Calculations on ordered ZrCuGe0.5Si0.5As (space group P-4m2) with r²SCAN yield an average Bader volume per Zr atom of 13.9 Å³, an average Bader volume per Cu atom of 12.2 Å³, an average Bader volume per Ge atom of 19.4 Å³, an average Bader volume per Si atom of 18.4 Å³ and an average Bader volume per As atom of 20.6 Å³.
With r²SCAN, we obtain for LiCoS2 (lithium cobalt sulfide) (space group P-3m1) an average Bader volume per Li atom of 3.5 Å³, an average Bader volume per Co atom of 9.1 Å³ and an average Bader volume per S atom of 22.1 Å³.
With r2SCAN+rVV10, we obtain for Na3USe4 (sodium uranium selenide) (space group Cmmm) an average Bader volume per Na atom of 9.5 Å³, an average Bader volume per U atom of 19.9 Å³ and an average Bader volume per Se atom of 38.3 Å³.
Calculations on La2NiSi3 (lanthanum nickel silicide) (space group P6/mmm) with r²SCAN yield an average Bader volume per La atom of 22.2 Å³, an average Bader volume per Ni atom of 18.0 Å³ and an average Bader volume per Si atom of 21.3 Å³.
With r²SCAN, we obtain for LaRh3Sb (lanthanum rhodium antimonide) (space group Imma) an average Bader volume per La atom of 20.1 Å³, an average Bader volume per Rh atom of 18.7 Å³ and an average Bader volume per Sb atom of 21.0 Å³.
Calculations on RaCmCl5 (space group C2/c) with r2SCAN+rVV10 yield an average Bader volume per Ra atom of 29.5 Å³, a mean Bader volume per curium atom of 18.4 Å³ and an average Bader volume per Cl atom of 28.1 Å³.
With r²SCAN, we obtain for intermetallic Zr2ZnAl3 (space group R-3m) an average Bader volume per Zr atom of 17.2 Å³, an average Bader volume per Zn atom of 20.1 Å³ and an average Bader volume per Al atom of 16.4 Å³.
With r²SCAN, we obtain for Hf2Co3Si4 (hafnium cobalt silicide) (space group Cmce) an average Bader volume per Hf atom of 12.7 Å³, an average Bader volume per Co atom of 12.7 Å³ and an average Bader volume per Si atom of 13.4 Å³.
Calculations on intermetallic La6Co2Au (space group Immm) with r²SCAN yield an average Bader volume per La atom of 28.2 Å³, an average Bader volume per Co atom of 22.2 Å³ and an average Bader volume per Au atom of 38.2 Å³.
Calculations on intermetallic SrMgPt2Zn (space group I-4m2) with r²SCAN yield an average Bader volume per Sr atom of 18.2 Å³, an average Bader volume per Mg atom of 6.2 Å³, an average Bader volume per Pt atom of 30.9 Å³ and an average Bader volume per Zn atom of 16.3 Å³.
With r2SCAN+rVV10, we obtain for cubic antiperovskite Sr3GeO an average Bader volume per Sr atom of 20.1 Å³, an average Bader volume per Ge atom of 50.8 Å³ and an average Bader volume per O atom of 15.7 Å³.
Calculations on hexagonal elpasolite Cs2NaAlF6 (space group R-3m) with r²SCAN yield an average Bader volume per Cs atom of 32.0 Å³, an average Bader volume per Na atom of 8.1 Å³, an average Bader volume per Al atom of 3.0 Å³ and an average Bader volume per F atom of 14.7 Å³.